First-principles data

F-terminated m-HfO₂(1̄11) (18.3 F nm⁻²), surface Hf atom (bonded to 4 O and 4 F; 2.7 Å below the adsorbate-free surface's top heavy atom; one of 3 alike) beside intact adsorbed aniline, adsorption density 0.76 nm⁻²
functional: PBEsol ΔSCF on r2SCAN+rVV10 geometries
remark: its lab check passed, but had no case like this; the surface is metastable, as it has a lower form; a bond of the surface opens; less sure for a transition metal in a compound
Hf 4f7/2 chemical shift referenced to the substrate's own Hf 4f7/2 line: 0.81 eV

hydroxylated (0001) surface of hexagonal La₂O₃ with 10.0 OH groups per nm², Hf atom (in C6H16HfN2; bonded to 2 N, and to 3 O of the surface) of the adsorbed product of the step O-H* + O-Hf(NEtMe)3* → (O)2Hf(NEtMe)2* + HNEtMe (earlier: Hf(NEtMe)4 binds at O-H and loses NEtMe as HNEtMe), adsorption density 0.83 nm⁻²
functional: HSE06 ΔSCF on r2SCAN+rVV10 geometries
remark: not checked against measurements; one of several forms of this termination; the surface is metastable, as it has a lower form; the product may have lower forms; a little less sure, as it converged slowly; less sure for a transition metal in a compound
hafnium 4f7/2 photoemission binding-energy shift ΔE_b, referenced to Hf bound to 4 N in tetrakis(ethylmethylamino)hafnium gas: -1.68 eV

low-cristobalite SiO₂ (101) facet terminated by single silanols at 4.9/nm², Hf atom (in Cl2HHfO2; bonded to 2 O and 2 Cl, and to 2 O of the surface) of the adsorbed product of the step O-HfCl3* + H2O2 → O-HfCl2(OOH)* + HCl (earlier: HfCl4 binds at O-H and loses Cl as HCl), adsorption density 0.61 nm⁻²
functional: r2SCAN ΔSCF on r2SCAN+rVV10 geometries
remark: not checked against measurements; the product may have lower forms; less sure for a transition metal in a compound
Hf 4f7/2 binding energy shift relative to Hf bonded to 4 Cl in gas-phase HfCl₄: -1.04 eV
ΔBE_initial(Hf 4f7/2) vs. Hf bonded to 4 Cl in HfCl₄(g): -0.55 eV
final-state contribution to the Hf 4f7/2 core-level shift relative to Hf bonded to 4 Cl in gas-phase HfCl₄: -0.49 eV

Si₃N₄(0001) (β phase, NH₂: 6.0 nm⁻², NH: 6.0 nm⁻²), Hf atom (in C3H9HfO3; bonded to 3 O, and to 4 N of the surface) of the adsorbed product of the step N-H* + Hf(OMe)4 → N-Hf(OMe)3* + MeOH, adsorption density 0.67 nm⁻²
functional: r2SCAN ΔSCF on r2SCAN+rVV10 geometries
remark: not checked against measurements; the product may have lower forms; less sure for a transition metal in a compound
core-level Hf 4f7/2 binding-energy shift (relative to Hf bonded to 4 O in gaseous Hf(OMe)4): -2.00 eV
initial-state part of the Hf 4f7/2 shift (relative to Hf bonded to 4 O in gaseous Hf(OMe)4): -0.61 eV
final-state (screening) part of the Hf 4f7/2 shift (relative to Hf bonded to 4 O in gaseous Hf(OMe)4): -1.39 eV

O-covered Mo(110) (0.50 ML, threefold sites, 2×1), Hf atom (in C6H18HfN3; bonded to 3 N, and to 2 O of the surface) of reacted Hf(NMe2)4 (split into C6H18HfN3 (on Mo and O) and C2H6N (on Mo)), adsorption density 0.89 nm⁻²
functional: PBEsol ΔSCF on r2SCAN+rVV10 geometries
remark: not checked against measurements; other products may be lower; less sure for a transition metal in a compound
core-level Hf 4f7/2 binding-energy shift (relative to Hf bonded to 4 N in gaseous Hf(NMe2)4, after adding the adsorbate-free surface's work function): 0.50 eV

Si(100)-(2×1) slab with one OH at the same end of every dimer in a row and one H at the opposite end, Hf atom (in C6H16HfN2; bonded to 2 N, and to 2 O of the surface) of the adsorbed product of the step O-H* + O-Hf(NEtMe)3* → (O)2Hf(NEtMe)2* + HNEtMe (earlier: Hf(NEtMe)4 binds at O-H and loses NEtMe as HNEtMe), adsorption density 0.85 nm⁻²
functional: r2SCAN ΔSCF on r2SCAN+rVV10 geometries
remark: not checked against measurements; the product may have lower forms; less sure, as electrons probably drifted into a level that the hole pulls down; less sure for a transition metal in a compound
hafnium 4f7/2 photoemission binding-energy shift ΔE_b, referenced to Hf bound to 4 N in tetrakis(ethylmethylamino)hafnium gas: 0.12 eV
final-state (screening) part of the Hf 4f7/2 shift (relative to Hf bonded to 4 N in gaseous Hf(NEtMe)4): -0.96 eV